Calculated properties

LiH4GaO4 (P2/m) by PBE+D3 -> formation energy -1.39 eV per atom